Calculated properties

Crystal & Case & Method & Remark & Result \\
\hline
ZrO₂:Ce (Pca2₁, Ce on 12.5% of cation sites) & Zr₂₈Ce₄O₆₄ SQS (one configuration), (001) film strained biaxially by +2%, collective polarization reversal with role reversal of polar and spacer layers & PBEsol & not checked against measurements & polarization reversal barrier 14.4 meV per formula unit; energy difference between the reversed and initial states at fixed dopant positions 3.5 meV per formula unit; spontaneous polarization P_s (half the switched charge along c) 40.9 μC cm⁻² \\
polar o-ZrO₂ with 6.25% of the cations replaced by Ga and 1.56% of the O sites left vacant as compensation & Zr₃₀Ga₂O₆₃ SQS (one configuration), (001) film strained biaxially by +1%, collective polarization reversal with role reversal of polar and spacer layers & PBEsol & not checked against measurements & polarization reversal barrier 19.6 meV per formula unit; energy difference between the reversed and initial states at fixed dopant positions 16.2 meV per formula unit; spontaneous polarization P_s (half the switched charge along c) 39.7 μC cm⁻² \\
Ca/Zr co-substituted wurtzite AlN with cation-site fractions of 8.33% Ca and 8.33% Zr & (0001) layer, +2% biaxial strain, one quasi-random Al₄₀Ca₄Zr₄N₄₈ structure, lowest polarization-inversion path found with no constraint on the path, 48 formula units & HSE06 on r²SCAN+rVV10 geometries & not checked against measurements & polarization reversal barrier 60.1 meV per formula unit \\
polar orthorhombic (Pca21) HfO2 with Sc on 6.25% of the cation sites and compensating vacancies on 1.56% of the O sites & (001) film at 0% biaxial strain, one quasi-random Hf30Sc2O63 cell, uniform polarization reversal with oxygen crossing the cation planes, through Pbcm & r²SCAN+rVV10 & not checked against measurements & polarization reversal barrier 168.4 meV per formula unit; energy difference between the reversed and initial states at fixed dopant positions 1.8 meV per formula unit; spontaneous polarization P_s (half the switched charge along c) 67.5 μC cm⁻² \\
wurtzite Zn0.67Mg0.33O with Sr on 16.7% of the cation sites & stress-free, one quasi-random Zn24Mg16Sr8O48 cell, lowest unconstrained path found for polarization reversal in 48 formula units & LDA & not checked against measurements & polarization reversal barrier 33.0 meV per formula unit \\
polar orthorhombic (Pca21) ZrO2 with N on 3.12% of the anion sites and compensating vacancies on 1.56% of the O sites & (001) film at -2% biaxial strain, Zr32O61N2 cell, uniform polarization reversal through the tetragonal structure & HSE06 on r²SCAN+rVV10 geometries & not checked against measurements & polarization reversal barrier 32.2 meV per formula unit \\
polar orthorhombic (Pca21) Hf0.75Zr0.25O2 with Ge on 6.25% of the cation sites & stress-free, one quasi-random Hf23Zr7Ge2O64 cell, uniform polarization reversal with the polar and spacer layers swapping roles & r2SCAN & not checked against measurements; another path to the same state is lower & polarization reversal barrier 24.4 meV per formula unit \\
noncentrosymmetric orthorhombic Pca2₁ polymorph of Hf₀.₅Zr₀.₅O₂ & (101) film, -1% biaxial strain, Hf₁₆Zr₁₆O₆₄ SQS cell, homogeneous polarization switching via the tetragonal phase & PBEsol & not checked against measurements & polarization reversal barrier 63.2 meV per formula unit; spontaneous polarization P_s (half the switched charge along c) 56.7 μC cm⁻² \\
polar o-Hf₀.₅Zr₀.₅O₂ with 6.25% of the cations replaced by Ba and 3.12% of the O sites left vacant as compensation & (001) film, 0% biaxial strain, Hf₁₅Zr₁₅Ba₂O₆₂ SQS cell, homogeneous polarization switching via Pbcm with O crossing the cation planes & HSE06 on r²SCAN+rVV10 geometries & not checked against measurements & polarization reversal barrier 149.2 meV per formula unit \\
Sr/Zr co-substituted wurtzite GaN with cation-site fractions of 12.5% Sr and 12.5% Zr & cell relaxed to zero stress, single Ga₃₆Sr₆Zr₆N₄₈ SQS, lowest-energy polarization inversion path found with no imposed uniformity, 48 f.u. & r²SCAN+rVV10 & not checked against measurements & polarization reversal barrier 68.3 meV per formula unit \\
polar o-ZrO₂ with 6.25% of the cations replaced by Sr and 3.12% of the O sites left vacant as compensation & (111) film, -2% biaxial strain, Zr₃₀Sr₂O₆₂ SQS cell, homogeneous polarization switching via Pbcm with O crossing the cation planes & r2SCAN & not checked against measurements & polarization reversal barrier 117.3 meV per formula unit; energy difference between the reversed and initial states at fixed dopant positions 2.5 meV per formula unit; spontaneous polarization P_s (half the switched charge along c) 63.8 μC cm⁻² \\
Ca/Si co-substituted wurtzite AlN with cation-site fractions of 16.7% Ca and 16.7% Si & uniform switching path through layered-hexagonal, (0001) film, ε_biax = +1%, one quasirandom Al₃₂Ca₈Si₈N₄₈ cell & r²SCAN+rVV10 & not checked against measurements & polarization reversal barrier 425.3 meV per formula unit; energy difference between the reversed and initial states at fixed dopant positions -7.3 meV per formula unit; spontaneous polarization P_s (half the switched charge along c) 123.1 μC cm⁻² \\
wurtzite GaN with Be on 8.33% of the cation sites and Si on 8.33% of the cation sites & stress-free, one quasi-random Ga40Be4Si4N48 cell, uniform polarization reversal through the layered hexagonal structure & LDA & not checked against measurements & polarization reversal barrier 449.8 meV per formula unit; energy difference between the reversed and initial states at fixed dopant positions -1.8 meV per formula unit; spontaneous polarization P_s (half the switched charge along c) 140.3 μC cm⁻² \\
Zn/Zr co-substituted wurtzite AlN with cation-site fractions of 16.7% Zn and 16.7% Zr & (0001) layer, -2% biaxial strain, one quasi-random Al₃₂Zn₈Zr₈N₄₈ structure, lowest polarization-inversion path found with no constraint on the path, 48 formula units & PBEsol & not checked against measurements & polarization reversal barrier 68.7 meV per formula unit \\
polar o-HfO₂ with 6.25% of the cations replaced by La and 1.56% of the O sites left vacant as compensation & (111) layer, +2% biaxial strain, one quasi-random Hf₃₀La₂O₆₃ structure, lowest polarization-inversion path found with no constraint on the path, 32 formula units & LDA & not checked against measurements & polarization reversal barrier 32.5 meV per formula unit \\
polar o-Hf₀.₇₅Zr₀.₂₅O₂ with 6.25% of the cations replaced by La and 1.56% of the O sites left vacant as compensation & 0 GPa, one Hf₂₃Zr₇La₂O₆₃ quasirandom supercell, spatially uniform +P to −P switching, cross-plane oxygen motion through Pbcm & PBEsol & not checked against measurements & polarization reversal barrier 145.5 meV per formula unit; energy difference between the reversed and initial states at fixed dopant positions 4.5 meV per formula unit; spontaneous polarization P_s (half the switched charge along c) 66.0 μC cm⁻² \\
Li/Si co-substituted wurtzite AlN with cation-site fractions of 8.33% Li and 16.7% Si & zero stress, one Al₃₆Si₈Li₄N₄₈ SQS supercell, coherent switching path through the planar layered-hexagonal structure & HSE06 on r²SCAN+rVV10 geometries & not checked against measurements & polarization reversal barrier 255.6 meV per formula unit \\
wurtzite ZnS & stress-free, lowest unconstrained path found for polarization reversal in 48 formula units & HSE06 on r²SCAN+rVV10 geometries & not checked against measurements & polarization reversal barrier 73.7 meV per formula unit \\
In/La co-substituted wurtzite AlN with cation-site fractions of 8.33% In and 8.33% La & cell relaxed to zero stress, single Al₄₀In₄La₄N₄₈ SQS, lowest-energy polarization inversion path found with no imposed uniformity, 48 f.u. & HSE06 on r²SCAN+rVV10 geometries & not checked against measurements & polarization reversal barrier 62.0 meV per formula unit \\
wurtzite GaN with Ca on 16.7% of the cation sites and Hf on 16.7% of the cation sites & (0001) film at -2% biaxial strain, one quasi-random Ga32Ca8Hf8N48 cell, uniform polarization reversal through the layered hexagonal structure & HSE06 on r²SCAN+rVV10 geometries & not checked against measurements & polarization reversal barrier 417.4 meV per formula unit \\
polar orthorhombic (Pca21) Hf0.5Zr0.5O2 with La on 3.12% of the cation sites and H on 1.56% of the anion sites & stress-free, one quasi-random Zr16Hf15LaO63H cell, lowest unconstrained path found for polarization reversal in 32 formula units & r²SCAN+rVV10 & not checked against measurements & polarization reversal barrier 57.3 meV per formula unit \\
Lu-substituted wurtzite GaN (33.3% cation-site substitution) & (0001) layer, +2% biaxial strain, one quasi-random Ga₃₂Lu₁₆N₄₈ structure, lowest polarization-inversion path found with no constraint on the path, 48 formula units & LDA & not checked against measurements & polarization reversal barrier 67.7 meV per formula unit \\
polar orthorhombic ZrO₂ (space group Pca2_1) with 3.12% of the cations replaced by La and 1.56% of the anions replaced by Cl & 0 GPa, one Zr₃₁LaO₆₃Cl quasirandom supercell, spatially uniform +P to −P switching, cross-plane oxygen motion through Pbcm & LDA & not checked against measurements & polarization reversal barrier 129.0 meV per formula unit; energy difference between the reversed and initial states at fixed dopant positions 17.2 meV per formula unit; spontaneous polarization P_s (half the switched charge along c) 63.6 μC cm⁻² \\
polar o-HfO₂ with 6.25% of the cations replaced by Er and 1.56% of the O sites left vacant as compensation & (001) layer, -2% biaxial strain, one quasi-random Hf₃₀Er₂O₆₃ structure, lowest polarization-inversion path found with no constraint on the path, 32 formula units & LDA & not checked against measurements; the path passes a structure below both polar states & polarization reversal barrier 31.1 meV per formula unit \\
Hf₀.₅Zr₀.₅O₂:Ti (Pca2₁, Ti on 12.5% of cation sites) & (111) film, +2% biaxial strain, Hf₁₄Zr₁₄Ti₄O₆₄ SQS cell, homogeneous polarization switching via Pbcm with O crossing the cation planes & r2SCAN & not checked against measurements & polarization reversal barrier 168.0 meV per formula unit; energy difference between the reversed and initial states at fixed dopant positions 4.4 meV per formula unit; spontaneous polarization P_s (half the switched charge along c) 86.9 μC cm⁻² \\
wurtzite ZnO with Be on 25% of the cation sites & (0001) film at +3% biaxial strain, one quasi-random Zn36Be12O48 cell, uniform polarization reversal through the layered hexagonal structure & r²SCAN+rVV10 & not checked against measurements & polarization reversal barrier 156.7 meV per formula unit; energy difference between the reversed and initial states at fixed dopant positions -2.9 meV per formula unit; spontaneous polarization P_s (half the switched charge along c) 80.4 μC cm⁻² \\
Pca2_1 HfO₂:La with 6.25% La on the cation sublattice and 1.56% compensating plus 1.56% uncompensated V_O on the O sublattice & 0 GPa, one Hf₃₀La₂O₆₂ quasirandom supercell, spatially uniform +P to −P switching, cross-plane oxygen motion through Pbcm & HSE06 on r²SCAN+rVV10 geometries & not checked against measurements; an electronic state is unsure; a structure wasn't relaxed in its final electronic state; sensitive to the k-mesh or electronic state & polarization reversal barrier 162.7 meV per formula unit \\
wurtzite GaN with Be on 8.33% of the cation sites and Hf on 8.33% of the cation sites & stress-free, one quasi-random Ga40Be4Hf4N48 cell, lowest unconstrained path found for polarization reversal in 48 formula units & r²SCAN+rVV10 & not checked against measurements & polarization reversal barrier 100.8 meV per formula unit \\
polar o-HfO₂ with 6.25% of the cations replaced by Ca and 3.12% of the O sites left vacant as compensation & (001) film, 0% biaxial strain, Hf₃₀Ca₂O₆₂ SQS cell, homogeneous polarization switching via the tetragonal phase & LDA & not checked against measurements; the tetragonal structure is distorted & polarization reversal barrier 56.6 meV per formula unit; energy difference between the reversed and initial states at fixed dopant positions 38.9 meV per formula unit; spontaneous polarization P_s (half the switched charge along c) 47.1 μC cm⁻² \\
polar o-Hf₀.₅Zr₀.₅O₂ with 6.25% of the cations replaced by Tb and 1.56% of the O sites left vacant as compensation & 0 GPa, one Hf₁₅Zr₁₅Tb₂O₆₃ quasirandom supercell, spatially uniform +P to −P switching, cross-plane oxygen motion through Pbcm & HSE06 on r²SCAN+rVV10 geometries & not checked against measurements & polarization reversal barrier 173.3 meV per formula unit \\
polar orthorhombic (Pca21) ZrO₂ with Mg on 6.25% of the cation sites and Nb on 12.5% of the cation sites & 0 GPa, one Zr₂₆Nb₄Mg₂O₆₄ quasirandom supercell, spatially uniform +P to −P switching, cross-plane oxygen motion through Pbcm & r²SCAN+rVV10 & not checked against measurements & polarization reversal barrier 128.7 meV per formula unit; energy difference between the reversed and initial states at fixed dopant positions 5.1 meV per formula unit; spontaneous polarization P_s (half the switched charge along c) 68.7 μC cm⁻² \\
Pca21 ZrO₂ with N replacing 1.56% of the anions and F replacing 1.56% of the anions & unclamped Zr₃₂O₆₂NF supercell, homogeneous polarization inversion via centrosymmetric Pbcm, O shifting across the cation planes & r2SCAN & not checked against measurements & polarization reversal barrier 141.6 meV per formula unit; energy difference between the reversed and initial states at fixed dopant positions 3.1 meV per formula unit; spontaneous polarization P_s (half the switched charge along c) 67.0 μC cm⁻² \\